Computed values

We ran r2SCAN on the (010) surface of GaAl2As3 (space group Pmn21) (12.1 Å film) and found that its surface energy is 0.85 J m-2.
We ran PBEsol on the lanthanum(III) selenide(0001) surface (space group R-3c) (13.0 Å thin film) and found that its surface energy is 0.26 J m-2.